Simulation summary

CuW2O6 (space group No. 71)
functional: r2SCAN+rVV10
ρ: 8.55 g/cm^3
energy above the lowest-energy combination of other phases: 84 meV/atom
cohesive energy (E_coh): 6.21 eV/atom
D(EF): 0.19 per eV per atom